First-principles data

According to diffusion Monte Carlo, aragonite-type barium carbonate (at the r2SCAN geometry) has a cohesive energy of 5.97 eV per atom.